Within r2SCAN, La2Ni3PdAs4 [P-4m2] is found to have a ΔHf of -0.95 eV atom⁻¹.
Within r2SCAN, NiCrB [No. 12] is found to have an unscreened Drude ħω_p of 2.31 eV, an unscreened plasma energy (minimum over polarisation directions) of 1.49 eV, an energy of the lowest plasmon mode of 22.84 eV, a localised surface plasmon Q factor (−ε1/ε2) for 633 nm light of 0.08, an opaque-surface solar absorptance α_sol of 40 % and a luminous transmittance T_lum for a 10 nm thin film of 18 %.